## TaHf3N4 (Pmm2)
DFT (PBEsol) results
electron-phonon coupling constant λ: 0.419
electrons' mean free path at 300 K: 7.177 nm